Computed values

CaMn2Si4O12 [P-1]
functional: r2SCAN+U+rVV10
bulk modulus: 78 GPa

Sc3Ni2Zn [Fd-3m]
functional: DFT (r2SCAN)
bulk modulus: 102 GPa